Calculated properties

Task: estimate the collision-limit rate theory on CCSD(T)//ωB97X-D3(BJ) result for the gas-phase protolysis NiCl2 + H2O2 → Ni(OOH)Cl + HCl (remark: the same calculation in ωB97M-V missed its lab check on rates; no saddle was found, and the real rate may be far lower; a large T1 diagnostic).
Answer: log10 of the upper-bound bimolecular rate constant in cm³/(molecule·s) at 100 °C (high-pressure limit) -14.3, log10 of the upper-bound bimolecular rate constant in cm³/(molecule·s) at 200 °C (high-pressure limit) -13.1, log10 of the upper-bound bimolecular rate constant in cm³/(molecule·s) at 300 °C (high-pressure limit) -12.3 and log10 of the upper-bound bimolecular rate constant in cm³/(molecule·s) at 400 °C (high-pressure limit) -11.8

Task: estimate the collision-limit rate theory on ωB97M-V//ωB97X-D3(BJ) result for the gas-phase proton-transfer reaction ScCl2I + HI → ScClI2 + HCl (remark: this method missed its lab check on rates; no saddle was found, and the real rate may be far lower).
Answer: log10 of the upper-bound bimolecular rate constant in cm³/(molecule·s) at 100 °C (high-pressure limit) -11.6, log10 of the upper-bound bimolecular rate constant in cm³/(molecule·s) at 200 °C (high-pressure limit) -11.1, log10 of the upper-bound bimolecular rate constant in cm³/(molecule·s) at 300 °C (high-pressure limit) -10.9 and log10 of the upper-bound bimolecular rate constant in cm³/(molecule·s) at 400 °C (high-pressure limit) -10.7

Task: estimate the collision-limit rate theory on ωB97M-V//ωB97X-D3(BJ) result for the gas-phase protolysis Sc(NH2)2Cl + NH3 → Sc(NH2)3 + HCl (remark: this method missed its lab check on rates; no saddle was found, and the real rate may be far lower; the pair may be trapped as a complex).
Answer: log10 of the upper-bound bimolecular rate constant in cm³/(molecule·s) at 100 °C (high-pressure limit) -26.8, log10 of the upper-bound bimolecular rate constant in cm³/(molecule·s) at 200 °C (high-pressure limit) -23.1, log10 of the upper-bound bimolecular rate constant in cm³/(molecule·s) at 300 °C (high-pressure limit) -20.6 and log10 of the upper-bound bimolecular rate constant in cm³/(molecule·s) at 400 °C (high-pressure limit) -18.9

Q: What does collision-limit rate theory on PBE0-D3(BJ)//ωB97X-D3(BJ) give for the gas-phase proton-transfer reaction Mo(OH)3Cl + H2O → Mo(OH)4 + HCl (remark: the same calculation in ωB97M-V missed its lab check on rates; no saddle was found, and the real rate may be far lower)?
A: The log10 of the upper-bound bimolecular rate constant in cm³/(molecule·s) at 100 °C (high-pressure limit) is -19.4, the log10 of the upper-bound bimolecular rate constant in cm³/(molecule·s) at 200 °C (high-pressure limit) is -17.1, the log10 of the upper-bound bimolecular rate constant in cm³/(molecule·s) at 300 °C (high-pressure limit) is -15.6 and the log10 of the upper-bound bimolecular rate constant in cm³/(molecule·s) at 400 °C (high-pressure limit) is -14.5.